First-principles data

cristobalite-like GeSe2 [I-42d], interstitial N | r2SCAN+rVV10 | Bader charge of the N atom (defect charge +1) -1.32 e | Bader charge of the N atom (defect charge 0) -1.35 e | Bader charge of the N atom (defect charge -1) -1.36 e
luzonite Ga3AlAs4 [P-43m], interstitial N, an ordered alloy | r2SCAN (remark: this charge state isn't settled) | Bader charge of the N atom (defect charge +1) -1.72 e
cubic zinc(II) sulfide, nitrogen at an interstitial site | r2SCAN | Bader charge of the N atom (defect charge +1) -1.24 e | Bader charge of the N atom (defect charge 0) -1.20 e | Bader charge of the N atom (defect charge -1) -1.36 e
bare diamond(001) (2×1) surface, neutral N atom on C's site, 1.01 nm² surface cell | r2SCAN+rVV10 (remark: a carrier lies partly on the slab's underside; its electronic state is in doubt; the reference's carrier lies at the surface, so it depends on that one's depth) | Bader charge of the N atom (in the second atomic layer) -0.88 e | Bader charge of the N atom (in the third atomic layer (between the dimer rows)) -0.82 e | Bader charge of the N atom (in the fourth atomic layer (between the dimer rows)) -0.82 e | Bader charge of the N atom (in the fourth atomic layer (under a dimer row)) -0.95 e
InAs(110) clean surface, neutral N atom on As's site, 1.57 nm² surface cell | r2SCAN+rVV10 | Bader charge of the N atom (in the top atomic layer) -1.44 e | Bader charge of the N atom (in the second atomic layer) -1.45 e | Bader charge of the N atom (in the third atomic layer) -1.44 e | Bader charge of the N atom (in the fourth atomic layer) -1.44 e | Bader charge of the N atom (in the sixth atomic layer) -1.44 e